First-principles data

We ran DFT-PBEsol on the (0001) surface of alpha-quartz GeO2 (space group P3221) (7.6 Å film) and found that its E_vac − E_CBM is 5.6 eV.